Calculated properties

The (010) surface plane of Ru₃Ga₂Al (space group #65) (thickness t = 6.3 Å) was studied in DFT (LDA), where its near-Fermi-level density of states (DOS, window half-width ≈ 0.2 eV) equals 1.035 states/eV per atom.

The (100) surface plane of W₇Ag (space group #65) (thickness t = 6.3 Å) was studied in DFT-r2SCAN, where its near-Fermi-level density of states (DOS, window half-width ≈ 0.2 eV) equals 0.771 states/eV per atom.

Within mBEEF, MgAuZn₂ (space group #139) is found to have a near-Fermi-level density of states (DOS, window half-width ≈ 0.2 eV) of 0.195 states/eV per atom and an average band velocity magnitude at EF of 11.18 10⁵ m/s.

The (010) surface plane of MnFe₃PtNi₃ (space group #44) (thickness t = 9.0 Å) was studied in DFT-HSE06, where its near-Fermi-level density of states (DOS, window half-width ≈ 0.2 eV) equals 0.272 states/eV per atom, its spin polarization P close to the Fermi level equals -14.14 % and its largest atomic spin magnetic moment equals 4.403 Bohr magnetons.

Within optB88-vdW, the (101̄0) surface plane of Sc₆PtSe₂ (space group #189) (thickness t = 12.9 Å) is found to have a near-Fermi-level density of states (DOS, window half-width ≈ 0.2 eV) of 1.129 states/eV per atom.

Within DFT-HSE06, the (110) surface of Zr2TiCu (space group P4/mmm) (8.7 Å film) is found to have a near-Fermi-level density of states (DOS, window half-width ≈ 0.2 eV) of 0.827 states/eV per atom.

Within AM05, the (11-20) surface of NiAgF2 (space group R-3m) (4.4 Å film) (remark: doubtful) is found to have a near-Fermi-level density of states (DOS, window half-width ≈ 0.2 eV) of 0.440 states/eV per atom and a spin polarization P close to the Fermi level of -85.83 %.

Within AM05, Nb₄AlC₂As (space group #187) is found to have a near-Fermi-level density of states (DOS, window half-width ≈ 0.2 eV) of 0.373 states/eV per atom.

Within DFT-PBEsol, the (010) surface plane of Sc₃Hf₂ZrN₆ (space group #12) (thickness t = 4.8 Å) is found to have a near-Fermi-level density of states (DOS, window half-width ≈ 0.2 eV) of 0.489 states/eV per atom.

Within r2SCAN+SOC, the (101̄0) surface plane of NbAu₂ (space group #191) (thickness t = 16.0 Å) is found to have a near-Fermi-level density of states (DOS, window half-width ≈ 0.2 eV) of 0.618 states/eV per atom.

The (100) surface plane of LaFeGe₃ (space group #107) (thickness t = 4.3 Å) was studied in AM05, where its near-Fermi-level density of states (DOS, window half-width ≈ 0.2 eV) equals 0.799 states/eV per atom, its spin polarization P close to the Fermi level equals -53.99 % and its largest atomic spin magnetic moment equals 2.336 Bohr magnetons.

Within rMS-RPBEl, Pd3Cu (space group P63/mmc) is found to have a near-Fermi-level density of states (DOS, window half-width ≈ 0.2 eV) of 1.102 states/eV per atom.